Crystal	Symmetry	Method	Result
cubic GaRhNiMg	F$\bar{4}$3m, No. 216	r²SCAN	volume-specific absorption cross-section σ$_{abs}$/V of a small sphere in H₂O (400–700 nm) 22 μm²/μm³; volume-specific absorption cross-section σ$_{abs}$/V of a small sphere in H₂O (700–1350 nm) 6.9 μm²/μm³
triclinic Au$_{2}$Ba$_{13}$	P$\bar{1}$, No. 2	r²SCAN	24 component of the elastic stiffness tensor in Voigt notation -0.6 GPa; 25 component of the elastic stiffness tensor in Voigt notation -0.9 GPa; 26 component of the elastic stiffness tensor in Voigt notation -2.7 GPa; 34 component of the elastic stiffness tensor in Voigt notation 0.0 GPa; 35 component of the elastic stiffness tensor in Voigt notation 1.8 GPa; 36 component of the elastic stiffness tensor in Voigt notation 0.5 GPa
Sc4Co3In	P4/mmm	r²SCAN	worst-axis ρ$_{0λ}$ 41.1 ×10⁻¹⁶ Ω m²; transport spin polarization 79 %
Nb2Te3	P21/m	r²SCAN	46 component of the elastic stiffness tensor in Voigt notation 12.1 GPa
monoclinic ZnNi$_{8}$Ge$_{2}$	C2/m, No. 12	r²SCAN	average QTAIM atomic volume of Ni 11.0 Å3; average QTAIM atomic volume of Zn 11.0 Å3; average QTAIM atomic volume of Ge 12.4 Å3
orthorhombic Cu$_{5}$LiF$_{12}$	Cmmm, No. 65	r²SCAN	shortest Cu–F bond length 1.88 Å; shortest Li–F bond length 2.00 Å
LaAu2Al	R-3m	r²SCAN	average QTAIM atomic volume of La 22.3 Å3; average QTAIM atomic volume of Au 29.2 Å3; average QTAIM atomic volume of Al 10.0 Å3
orthorhombic NbHfB$_{4}$	Immm, No. 71	r²SCAN	real part ε$_{1}$ of the complex permittivity for 633 nm light -6.7; imaginary relative permittivity (2nk) at 633 nm 15
luzonite-type In$_{0.25}$Ga$_{0.75}$N	-	r²SCAN	average QTAIM atomic volume of In 14.3 Å3; average QTAIM atomic volume of Ga 9.6 Å3; average QTAIM atomic volume of N 13.9 Å3
monoclinic USr$_{2}$F$_{8}$	C2/m, No. 12	HSE	computed smallest direct gap 3.74 eV
monoclinic CeNaKSe$_{3}$	P2$_{1}$/m, No. 11	r2SCAN+rVV10	average QTAIM atomic volume of K 20.8 Å3; average QTAIM atomic volume of Na 10.1 Å3; average QTAIM atomic volume of Ce 19.9 Å3; average QTAIM atomic volume of Se 39.8 Å3
trigonal Sn$_{2}$ZrBa$_{3}$O$_{9}$	P$\bar{3}$m1, No. 164	r²SCAN	effective mass of holes in the a–b plane 2.0 mₑ; c-axis hole mass m$_{h}$,c 2.0 mₑ
BiMgIO6	P312	r²SCAN	O 2p PDOS per atom integrated over occupied states 5.1; occupied O 2p band centre relative to the VBM -2.90 eV
monoclinic ScYLa$_{2}$Se$_{6}$	P2$_{1}$/c, No. 14	HSE	computed E$_{gap}$ 2.49 eV
Cs3CoO3	Cmcm	r2SCAN+U+rVV10	enthalpy of formation -1.42 eV/atom
ZrCuSiAs-type MnLaAsO	-	r2SCAN+SOC	magnetocrystalline anisotropy coefficient 0.36 MJ/m³; magnetic anisotropy energy (MAE) 0.17 meV per magnetic atom
monoclinic Al$_{4}$Sr$_{3}$Si$_{2}$	C2/m, No. 12	r²SCAN	intensity reflection coefficient at 450 nm 43 %; intensity reflection coefficient at 550 nm 43 %; intensity reflection coefficient at 633 nm 41 %; intensity reflection coefficient at 650 nm 40 %
Pd6Cu5P	Immm	r²SCAN	imaginary part of the interband dielectric function at 0.5 eV 64; imaginary part of the interband dielectric function at 0.75 eV 47; imaginary part of the interband dielectric function at 1 eV 38; imaginary part of the interband dielectric function at 1.25 eV 30; imaginary part of the interband dielectric function at 1.5 eV 28; imaginary part of the interband dielectric function at 2 eV 17
BaSiO3	C2/c	r²SCAN	average QTAIM atomic volume of Ba 25.0 Å3; average QTAIM atomic volume of Si 2.9 Å3; average QTAIM atomic volume of O 18.4 Å3
tetragonal In$_{2}$CdSiAs$_{4}$	I$\bar{4}$2m, No. 121	r2SCAN+rVV10	K/G 2.09; longitudinal sound velocity 4.45 km s⁻¹; transverse wave speed c$_{T}$ 2.41 km s⁻¹; mean sound velocity v$_{m}$ 2.68 km s⁻¹; Debye temperature T$_{D}$ 270 K; minimum phonon thermal conductivity 0.59 W/m·K
hexagonal Ag$_{5}$Se	P$\bar{6}$2m, No. 189	r²SCAN	real part ε$_{1}$ of the complex permittivity for 633 nm light 2.0; imaginary relative permittivity (2nk) at 633 nm 16
RbTl3Cl4	Cmmm	r2SCAN+rVV10 shifted to the HSE06 gap	threshold energy for direct absorption of 1 per micrometer 3.47 eV; computed energy difference ΔE (absorption onset minus band gap) 0.06 eV; threshold energy for direct absorption of 10 per micrometer 4.36 eV; direct optical absorption coefficient α at λ = 589 nm 0.00 per μm; ideal solar cell efficiency η (thickness L = 0.5 μm, direct absorption) 1.3 %
tetragonal In$_{3}$Sc$_{2}$Ca	P4/mmm, No. 123	r²SCAN	volume 24.1 Å3/atom
ZnCoPu2O8	Cmmm	r2SCAN+U	computed smallest direct gap 0.69 eV; computed fundamental gap including spin–orbit effects 0.56 eV